## the gas-phase insertion Pt(CH3)2(CO)2 + SiH2 → Pt(SiH2CH3)(CH3)(CO)2
PW6B95-D3(BJ)//ωB97X-D3(BJ) results
remark: the same calculation in ωB97M-V missed its lab check on transition metals' reaction enthalpies
enthalpy change from reactants to products at 298 K: -315.3 kJ/mol

## gas-phase reaction Zr(vinyl)Cl3 → ZrHCl3 + C2H2
CCSD(T)//PBE0-D3(BJ) results
remark: not checked against measurements
reaction enthalpy change, ΔH_rxn (298 K): 191.3 kJ/mol

## gas-phase reaction Al(C2H5)2Cp → Al(C2H5)Cp + C2H5
RPBE//PBE0-D3(BJ) results
remark: not checked against measurements
molar enthalpy of reaction at 298 K: 240.3 kJ/mol

## gas-phase oxidative addition Ir(hfac)(CO) + SiH4 → IrH(SiH3)(hfac)(CO), hfac: hexafluoroacetylacetonate
PW6B95-D3(BJ)//ωB97X-D3(BJ) results
remark: the same calculation in ωB97M-V missed its lab check on transition metals' reaction enthalpies
enthalpy change from reactants to products at 298 K: -242.1 kJ/mol

## gas-phase reaction Al(CH3CH(CH2)CH3)2I → AlI + CH3CH(CH3)CH2CH2CH(CH3)CH3
CCSD(T)//PBE0-D3(BJ) results
remark: not checked against measurements
molar enthalpy of reaction at 298 K: 92.0 kJ/mol

## vapor-phase abstraction reaction of GeH4 with chlorine atoms producing GeH3 and HCl
CCSD(T)//ωB97X-D3(BJ) results
enthalpy change from reactants to products at 298 K: -67.2 kJ/mol

## gas-phase reaction SiCl3OH → SiCl2O + HCl
r²SCAN-D4//PBE0-D3(BJ) results
remark: not checked against measurements
molar enthalpy of reaction at 298 K: 280.5 kJ/mol

## gas-phase reaction Ir(MeCp)(chd) + HF → IrF(chd) + MeCpH, chd: 1,3-cyclohexadiene
ωB97M(2)//PBE0-D3(BJ) results
remark: not checked against measurements
reaction enthalpy change, ΔH_rxn (298 K): 205.1 kJ/mol

## gas-phase reaction SiCl(CH3)3 → SiCl(CH3)2 + CH3
ωB97M-V//PBE0-D3(BJ) results
remark: not checked against measurements
molar enthalpy of reaction at 298 K: 397.7 kJ/mol

## the gas-phase reaction SiH3(NiPr2) + HF → SiH2F(NiPr2) + H2
PBE0-D3(BJ) results
reaction enthalpy change, ΔH_rxn (298 K): -135.0 kJ/mol
ΔS of reaction at T = 298 K and p = 1 bar: -31 J/(mol K)

## gas-phase formation of Rh(CH3)(CO)2 and Al(CH2CHCH2)(CH3)2 from Rh(CH2CHCH2)(CO)2 and Al(CH3)3 via ligand exchange
PW6B95-D3(BJ)//ωB97X-D3(BJ) results
remark: not checked against measurements
enthalpy change from reactants to products at 298 K: 149.1 kJ/mol

## gas-phase reaction SiH3(tBu) → SiH2 + isobutane
PBE0-D3(BJ) results
reaction enthalpy change, ΔH_rxn (298 K): 227.7 kJ/mol
ΔS of reaction at T = 298 K and p = 1 bar: 159 J/(mol K)

## the gas-phase reaction NiCp(NO) → Ni(NO) + Cp
ωB97M-V//PBE0-D3(BJ) results
remark: not checked against measurements; spin-contaminated
molar enthalpy of reaction at 298 K: 400.8 kJ/mol

## the gas-phase abstraction MoHCp(CO)3 + OH → MoCp(CO)3 + H2O
PW6B95-D3(BJ)//ωB97X-D3(BJ) results
remark: the same calculation in ωB97M-V missed its lab check on transition metals' reaction enthalpies
enthalpy change from reactants to products at 298 K: -205.1 kJ/mol

## the gas-phase oxidative addition Pt(PF3)3 + H2 → PtH2(PF3)3
PBE0-D3(BJ)//ωB97X-D3(BJ) results
remark: the same calculation in ωB97M-V missed its lab check on transition metals' reaction enthalpies; the path may end in a higher isomer of the product
enthalpy change from reactants to products at 298 K: -16.7 kJ/mol

## gas-phase reaction HfI4 + HF → HfFI3 + HI
r²SCAN-D4//PBE0-D3(BJ) results
reaction enthalpy change, ΔH_rxn (298 K): -42.1 kJ/mol

## gas-phase silylation Al(CH3CH(CH3)O)(CH3)2 + Si2H6 → Al(CH3CH(CH3)O)(SiH3)(CH3) + SiH3CH3
ωB97M-V//ωB97X-D3(BJ) results
remark: not checked against measurements
enthalpy change from reactants to products at 298 K: 2.7 kJ/mol
ΔG_rxn (100 °C, 1 bar): 7.6 kJ/mol
ΔG_rxn (200 °C, 1 bar): 8.9 kJ/mol
ΔG_rxn (300 °C, 1 bar): 10.2 kJ/mol
ΔG_rxn (400 °C, 1 bar): 11.5 kJ/mol

## gas-phase reaction WF6 + Si(OSiH3)3 → WF5 + SiF(OSiH3)3, second reactant: a molecular model of an E′ centre, which is a threefold Si with an unpaired electron; surface modeled: silica
PBE0-D3(BJ)//ωB97X-D3(BJ) results
remark: not checked against measurements; strong spin-orbit coupling is left out
enthalpy change from reactants to products at 298 K: -173.7 kJ/mol

## oxidative addition Ni(CO)3(g) + SiH2Cl2(g) → Ni(SiH2Cl)Cl(CO)3(g)
PW6B95-D3(BJ)//ωB97X-D3(BJ) results
remark: the same calculation in ωB97M-V missed its lab check on transition metals' reaction enthalpies; a species has a lower, rearranged form; the path may end in a higher isomer of the product
enthalpy change from reactants to products at 298 K: 66.9 kJ/mol

## gas-phase reaction WOCl4 + H2O → WOCl3(OH) + HCl
r²SCAN-D4//PBE0-D3(BJ) results
remark: not checked against measurements
reaction enthalpy change, ΔH_rxn (298 K): 0.4 kJ/mol

## gas-phase reaction C6H5NH2 + SiCl(OSiH3)3 → HCl + Si(OSiH3)3(NHC6H5), second reactant: a molecular model of a chloride; surface modeled: silica
PBE0-D3(BJ)//ωB97X-D3(BJ) results
remark: not checked against measurements
enthalpy change from reactants to products at 298 K: 22.6 kJ/mol

## gas-phase reaction SiCl3(CH2CH2CH3) + Si(OCH3)(OSiH3)3 → Si(OSiH3)3(OSiCl2(CH2CH2CH3)) + CH3Cl, second reactant: a molecular model of a methoxy group; surface modeled: silica
r²SCAN-D4//ωB97X-D3(BJ) results
remark: not checked against measurements
enthalpy change from reactants to products at 298 K: -63.8 kJ/mol

## the gas-phase reaction cyclo[CH(SiH3)CHCHCHCH] → cyclo[C(SiH3)CHCHCHCH] + H
ωB97M-V//PBE0-D3(BJ) results
remark: not checked against measurements
molar enthalpy of reaction at 298 K: 350.1 kJ/mol

## gas-phase reaction ZnMe(O2CH) → ZnHMe + CO2
PBE0-D3(BJ) results
remark: not checked against measurements
reaction enthalpy change, ΔH_rxn (298 K): 73.6 kJ/mol
ΔS of reaction at T = 298 K and p = 1 bar: 122 J/(mol K)

## gas-phase reaction Mo(NEt2)5 → MoH(NEt2)4 + EtN=CHMe
ωB97M-V//PBE0-D3(BJ) results
remark: not checked against measurements
reaction enthalpy change, ΔH_rxn (298 K): 64.3 kJ/mol
free energy change ΔG for the reaction at 298 K, 1 bar: -6 kJ/mol
free energy change ΔG for the reaction at 500 K, 1 bar: -51 kJ/mol
free energy change ΔG for the reaction at 700 K, 1 bar: -96 kJ/mol

## gas-phase reaction Sn(Me-amd)2 + H2O → Sn(OH)(Me-amd) + HMe-amd, Me-amd: N,N'-dimethylacetamidinato
r²SCAN-D4//PBE0-D3(BJ) results
remark: not checked against measurements
reaction enthalpy change, ΔH_rxn (298 K): 9.9 kJ/mol

## the gas-phase reaction Si(NEt2)4 → Si(NHEt)(NEt2)3 + C2H4
ωB97M(2)//PBE0-D3(BJ) results
remark: not checked against measurements
reaction enthalpy change, ΔH_rxn (298 K): 75.8 kJ/mol

## gas-phase reaction Sc(Me-amd)3 → Sc(CH3NC(CH3)NCH2)(Me-amd)2 + H, Me-amd: N,N'-dimethylacetamidinate
ωB97M-V//PBE0-D3(BJ) results
remark: not checked against measurements
molar enthalpy of reaction at 298 K: 356.8 kJ/mol

## the gas-phase silylation CoCl2 + SiH4 → Co(SiH3)Cl + HCl
PBE0-D3(BJ)//ωB97X-D3(BJ) results
remark: not checked against measurements
enthalpy change from reactants to products at 298 K: 130.5 kJ/mol

## gas-phase oxidative addition CoCp(CO) + Si2H6 → Co(SiH3)2Cp(CO)
ωB97M-V//ωB97X-D3(BJ) results
remark: this method missed its lab check on transition metals' reaction enthalpies
enthalpy change from reactants to products at 298 K: -110.2 kJ/mol
ΔG_rxn (100 °C, 1 bar): -38.5 kJ/mol
ΔG_rxn (200 °C, 1 bar): -19.1 kJ/mol
ΔG_rxn (300 °C, 1 bar): 0.1 kJ/mol
ΔG_rxn (400 °C, 1 bar): 19.2 kJ/mol

## gas-phase reaction Sb(OMe)3 + H2O → Sb(OH)(OMe)2 + MeOH
ωB97M(2)//PBE0-D3(BJ) results
remark: not checked against measurements
reaction enthalpy change, ΔH_rxn (298 K): 0.5 kJ/mol

## gas-phase reaction La(NiPr2)3 → LaH(NiPr2)2 + iPrN=CMe2
ωB97M-V//PBE0-D3(BJ) results
remark: not checked against measurements
reaction enthalpy change, ΔH_rxn (298 K): 182.9 kJ/mol
free energy change ΔG for the reaction at 298 K, 1 bar: 121 kJ/mol
free energy change ΔG for the reaction at 500 K, 1 bar: 75 kJ/mol
free energy change ΔG for the reaction at 700 K, 1 bar: 28 kJ/mol